Compound  Space group  Theory  Result
Cu2 Pd2 Sc1  C2/m, #12  r2SCAN meta-GGA  worst-axis ρ$_{0λ}$ 13.0 ×10⁻¹⁶ Ω m²
Au1 Mg4 Sc5  P4/mmm, #123  r2SCAN meta-GGA  worst-axis ρ$_{0λ}$ 19.9 ×10⁻¹⁶ Ω m²; transport spin polarization -5 %
Cu1 Rh3 Sr2 Zn4  P$\bar{4}$m2, #115  r2SCAN meta-GGA  worst-axis ρ$_{0λ}$ 21.7 ×10⁻¹⁶ Ω m²
Ag1 Ga1 Sc1 Sn1  Pmmm, #47  r2SCAN meta-GGA  worst-axis ρ$_{0λ}$ 14.7 ×10⁻¹⁶ Ω m²